Computed values

* PdNb8 (Fmmm): MACE-MPA-0 (machine-learned potential) polycrystalline shear modulus in the Voigt-Reuss-Hill approximation 37.50 GPa, modulus of elasticity (Hill average) 105.3 GPa, νH 0.403, longitudinal wave velocity of the polycrystalline aggregate 5.136 km s⁻¹, transverse elastic wave velocity in the polycrystal 2.068 km s⁻¹, Debye characteristic temperature from elastic data 266.7 K
* ZnKCl3 (Pm-3m): SevenNet-l3i5 (machine-learned potential) polycrystalline shear modulus in the Voigt-Reuss-Hill approximation 16.39 GPa, modulus of elasticity (Hill average) 42.45 GPa, elastic tensor component C11 52.25 GPa, elastic tensor component C12 25.62 GPa, elastic tensor component C44 18.83 GPa, νH 0.295
* HgCd6S7 (R3m): Stillinger-Weber (force field) polycrystalline shear modulus in the Voigt-Reuss-Hill approximation 38.70 GPa, modulus of elasticity (Hill average) 96.13 GPa, elastic tensor component C11 116.8 GPa, elastic tensor component C12 36.19 GPa, elastic tensor component C13 32.98 GPa, elastic tensor component C33 120.9 GPa
* Ga5Al3Sb8 (Amm2): PET-OMAD-S (machine-learned potential) polycrystalline shear modulus in the Voigt-Reuss-Hill approximation 27.31 GPa, modulus of elasticity (Hill average) 68.94 GPa, νH 0.262, Vickers hardness predicted by an empirical model 4.123 GPa, longitudinal wave velocity of the polycrystalline aggregate 4.089 km s⁻¹, transverse elastic wave velocity in the polycrystal 2.321 km s⁻¹